| Compound | Symmetry | Case | Method | Remark | Binding energy E_b of the defect pair (negative for attraction) [eV] |
|---|---|---|---|---|---|
| Hg2 S1 Se5 Te2 Zn6 | #1 | dopants far apart | r²SCAN | doubtful: the reference from which the result counts may be unsound | -0.107 |
| Ta4PdIr11 | P4/mmm | middle pair | r²SCAN | doubtful | 0.088 |
| Br1 O9 V4 | #1 | dopants far apart | PET-OMat-S (machine-learned potential) | - | 0.816 |
| Pd1 W15 | #65 | middle dopant pair | vdW-DF3-opt1 | doubtful: it includes the strain energy of another functional's geometry | -0.114 |